Computed values

Compound, Symmetry, Case, Functional, Remark, Result
HfTi3C3N, R3m, "Pb_Ti defect (site 2 of 3), dopant: Pb, 8.33%", LAK, -, mean density of states in a window of roughly ±0.4 eV centred on EF 0.217 states/eV per atom
NaLi4NBr2(11-20) surface, R-3m, thickness t = 7.6 Å, r²SCAN+D3(BJ)-ATM, -, E_surf 0.44 J m-2
Sc3PdGa2, -, "thin film exposing the (101) face, ~9 Å thick ({310} of the parent cubic lattice), outermost Ga replaced by In", hybrid DFT (HSE06), -, WF 3.45 eV
Cs2Li3Br5, C2/m, "Te_Br defect (4-fold site), 1/15 substitution", hybrid DFT (HSE06), -, ΔE_sub 2.90 eV
LaRuIrP2(100) surface, P4/nmm, thickness t = 8.4 Å, hybrid DFT (HSE06), doubtful: it includes the strain energy of another functional's geometry, E_surf 1.57 J m-2
GaAlO3, R3c, -, WC, -, volume per atom 9.3 Å^3/atom
CdZn7S8, Pm, "Se substituting for S (site 6 of 8), 1 in 16", hybrid DFT (HSE06), -, calculated widest band gap in the vicinity of the Fermi level 2.904 eV; calculated HOMO-LUMO gap 2.904 eV
In3Al2PSb4(11-20) surface, R3m, thickness t = 8.8 Å, PBEsol+D3, -, electron affinity χ 3.81 eV
beta-Mn-type Mo3Al2C, -, "Ge_C defect, 1/4 substitution", hybrid DFT (HSE06), doubtful: it includes the strain energy of another functional's geometry, ΔE_sub 1.79 eV
AgCu2I4, I-4, "Br_I defect, 1/20 substitution", DFT (PBEsol), -, ΔE_sub -0.11 eV
Ba2Au2Sn, Immm, -, SevenNet-l3i5 (machine-learned potential), -, min. optical phonon freq. at Γ (imag. as negative) 26.10 1/cm
MgAu7Al2(110) surface, I4/mmm, thickness t = 8.5 Å, hybrid DFT (HSE06), -, calculated bandgap energy 0.00 eV
Nb2Ni2GeSi(010) surface, Pmc2_1, thickness t = 21.3 Å, PET-OMat-S (machine-learned potential), -, E_surf 2.13 J m-2
La3YSb4, Cmmm, "neutral Vac_Y defect, 32-atom simulation cell", DFT (r2SCAN), -, mean density of states in a window of roughly ±0.4 eV centred on EF 0.427 states/eV per atom
molybdenum(VI) tetrachloride oxide, I4, -, vdW-DF3-opt2, -, volume per atom 22.6 Å^3/atom
Y8Al, I4/mmm, -, DFT (PBEsol), -, length of lattice vector a 10.43 Å; c-axis length 4.772 Å; density ρ 4.719 g/cm3; mean distance to the closest neighbouring atom 3.362 Å; smallest interatomic separation 3.308 Å